- gas-phase ligand exchange SiBr4 + Al(N(CH3)2)3 → SiBr3N(CH3)2 + Al(N(CH3)2)2Br: r2SCAN-D4//ωB97X-D3(BJ) (remark: not checked against measurements) enthalpic barrier at 298 K from infinitely separated reactants along the singlet reaction path 15.2 kJ/mol
- reaction MoOF4(g) + SiH2Cl2(g) → MoO(SiHCl2)F3(g) + HF(g): ωB97M-V//ωB97X-D3(BJ) (ωB97X-V for some structures) (remark: not checked against measurements) enthalpic barrier at 298 K from infinitely separated reactants along the singlet reaction path 199.9 kJ/mol
- gas-phase protolysis Ti(N(CH3)2)3Cp + HCOOH → Ti(N(CH3)2)3(HCOO) + CpH: PW6B95-D3(BJ)//ωB97X-D3(BJ) (remark: the same calculation in ωB97M-V missed its lab check on activation energies; part of the path wasn't followed, so the barrier may be higher) enthalpic barrier at 298 K from infinitely separated reactants along the singlet reaction path 75.9 kJ/mol
- the gas-phase ligand exchange SiF4 + AlI3 → SiF3I + AlFI2: CCSD(T)//ωB97X-D3(BJ) (remark: not checked against measurements; the saddle lies below the separated products; its basis overbinds saddles with such heavy atoms, so the barrier is probably too low) enthalpic barrier at 298 K from infinitely separated reactants along the singlet reaction path 52.0 kJ/mol
- ZrCl2F2 + HF → ZrClF3 + HCl (gas-phase protonolysis): CCSD(T)//ωB97X-D3(BJ) (remark: the same calculation in ωB97M-V missed its lab check on activation energies; its basis overbinds saddles with such heavy atoms, so the barrier is probably too low) enthalpic barrier at 298 K from infinitely separated reactants along the singlet reaction path -5.3 kJ/mol
- Al(CH3)2(OH) + H2O → Al(CH3)(OH)2 + CH4 (gas-phase protonolysis): r2SCAN-D4//ωB97X-D3(BJ) (remark: the same calculation in ωB97M-V missed its lab check on activation energies) enthalpic barrier at 298 K from infinitely separated reactants along the singlet reaction path -28.6 kJ/mol
- MoO2F2 + H2O2 → MoO2(OOH)F + HF (gas-phase protonolysis): PW6B95-D3(BJ)//ωB97X-D3(BJ) (remark: the same calculation in ωB97M-V missed its lab check on activation energies) enthalpic barrier at 298 K from infinitely separated reactants along the singlet reaction path 28.2 kJ/mol
- ligand redistribution WH3(O)Cl(g) + SiH4(g) → WH4(O)(g) + SiH3Cl(g): PW6B95-D3(BJ)//ωB97X-D3(BJ) (remark: not checked against measurements; the saddle lies below the separated products) enthalpic barrier at 298 K from infinitely separated reactants along the singlet reaction path 64.7 kJ/mol
- Si(CH3)4 + CH3CH2OH → Si(CH3)3(OCH2CH3) + CH4 (gas-phase protonolysis): PBE0-D3(BJ)//ωB97X-D3(BJ) (remark: the same calculation in ωB97M-V missed its lab check on activation energies) enthalpic barrier at 298 K from infinitely separated reactants along the singlet reaction path 181.6 kJ/mol
- the gas-phase protolysis Al(C2H5)(CH3O)2 + CH3OH → Al(CH3O)3 + C2H6: ωB97M-V//ωB97X-D3(BJ) (remark: this method missed its lab check on activation energies) enthalpic barrier at 298 K from infinitely separated reactants along the singlet reaction path -12.8 kJ/mol
- the gas-phase protolysis Al(CH3CH(CH3)O)(CH3)(OH) + H2O → Al(CH3CH(CH3)O)(OH)2 + CH4: r2SCAN-D4//ωB97X-D3(BJ) (remark: the same calculation in ωB97M-V missed its lab check on activation energies) enthalpic barrier at 298 K from infinitely separated reactants along the singlet reaction path -22.6 kJ/mol
- the gas-phase abstraction Nb(CH3)3Cl2 + NH2 → Nb(CH2)(CH3)2Cl2 + NH3: ωB97M-V//ωB97X-D3(BJ) (remark: this method missed its lab check on activation energies) activation enthalpy at 298 K relative to the separated reactants on the doublet surface 23.1 kJ/mol
- the gas-phase protolysis MoO(OH)2Cl2 + H2O → MoO(OH)3Cl + HCl: r2SCAN-D4//ωB97X-D3(BJ) (remark: the same calculation in ωB97M-V missed its lab check on activation energies; the saddle lies below the separated products) enthalpic barrier at 298 K from infinitely separated reactants along the singlet reaction path -6.5 kJ/mol
- the gas-phase ligand exchange SiH2I2 + Si(CH3)3(N(CH3)2) → SiH2IN(CH3)2 + SiI(CH3)3: ωB97M-V//ωB97X-D3(BJ) (remark: not checked against measurements) enthalpic barrier at 298 K from infinitely separated reactants along the singlet reaction path 86.5 kJ/mol
- protolytic ligand exchange V(N(CH3)2)4 + N2H4 → V(N(CH3)2)3(NH2NH) + HN(CH3)2 in the gas phase: PBE0-D3(BJ)//ωB97X-D3(BJ) (remark: the same calculation in ωB97M-V missed its lab check on activation energies; part of the path wasn't followed, so the barrier may be higher) activation enthalpy at 298 K relative to the separated reactants on the doublet surface 55.1 kJ/mol
- AlH(CH3)2 + H2O2 → AlH(CH3)(OOH) + CH4 (gas-phase protonolysis): PW6B95-D3(BJ)//ωB97X-D3(BJ) (remark: the same calculation in ωB97M-V missed its lab check on activation energies) enthalpic barrier at 298 K from infinitely separated reactants along the singlet reaction path -8.1 kJ/mol